Calculated properties

We ran r2SCAN+SOC on calcium substituting for yttrium (CaY) (18-fold site) in YPd3AuB (P6/mmm, #191) (1-in-6 replacement) and found that its density of electronic states g(E) within roughly 0.4 eV on either side of the Fermi level is 0.352 states/eV per atom.
We ran DFT-PBEsol on Hf2NbZr3GeSi2 (Amm2, #38) and found that its density of electronic states g(E) within roughly 0.4 eV on either side of the Fermi level is 0.494 states/eV per atom and its maximum phonon frequency at Γ (simulation cell) is 366.6 cm-1.
We ran hybrid DFT (HSE06) on a neutral O interstitial in Ag4Cu3 (I4mm) (35-atom cell) and found that its density of electronic states g(E) within roughly 0.4 eV on either side of the Fermi level is 0.209 states/eV per atom.
We ran DFT-PBEsol on beryllium on a lattice site (BeBi) in rhombohedral Bi (1-in-32 replacement) (remark: doubtful: it relaxed to a cell whose proportions differ from the given one's by over 8%) and found that its density of electronic states g(E) within roughly 0.4 eV on either side of the Fermi level is 0.338 states/eV per atom.
When NiF5 (C2/c, #15) is calculated with rev-vdW-DF2, the density of electronic states g(E) within roughly 0.4 eV on either side of the Fermi level is 0.958 states/eV per atom, the spin polarisation in the vicinity of the Fermi level is -45.05 % and the highest spin magnetic moment among all atomic sites is 0.328 μ_B.
When Ba substituting for Ca in SrCaN4 (C2) (25% Ba) is calculated with optB86b-vdW, the density of electronic states g(E) within roughly 0.4 eV on either side of the Fermi level is 0.477 states/eV per atom.
When a neutral palladium-on-yttrium antisite (PdY) in Y2PdAg (P4/mmm, #123) (32-atom supercell) is calculated with DFT (r2SCAN), the density of electronic states g(E) within roughly 0.4 eV on either side of the Fermi level is 0.634 states/eV per atom.
We ran DFT-PBEsol on a neutral silicon-on-germanium antisite (SiGe) (site 2 of 2) in Sn5Ge2Si5 (P3m1, #156) (36-atom supercell) and found that its density of electronic states g(E) within roughly 0.4 eV on either side of the Fermi level is 0.116 states/eV per atom.
When cobalt substituting for nickel (CoNi) in NiGa5 (I4/mcm, #140) (1-in-4 replacement) is calculated with DFT-PBEsol (remark: doubtful), the density of electronic states g(E) within roughly 0.4 eV on either side of the Fermi level is 0.309 states/eV per atom.
We ran BEEF-vdW on a neutral tungsten vacancy defect (VW) in Ta5WAl2C4 (P-3m1, #164) (48-atom supercell) and found that its density of electronic states g(E) within roughly 0.4 eV on either side of the Fermi level is 0.266 states/eV per atom.
When Sr5MgZn2 (Fmmm) is calculated with hybrid DFT (HSE06), the density of electronic states g(E) within roughly 0.4 eV on either side of the Fermi level is 0.939 states/eV per atom.
We ran DFT-PBEsol on Ti2Co3Al (Cmmm, #65) and found that its density of electronic states g(E) within roughly 0.4 eV on either side of the Fermi level is 0.780 states/eV per atom, its spin polarisation in the vicinity of the Fermi level is 19.46 % and its highest spin magnetic moment among all atomic sites is 0.691 μ_B.